With PET-MAD-S 1.6 (machine-learned potential), we obtain for the Mo-Co-Ni-Cu compound MoCoNiCu [I-4m2] (sheared by +0.75% between the [110] and [001] axes) an elastic strain energy of 0.212 meV/atom and a shearing stress of 0.831 GPa.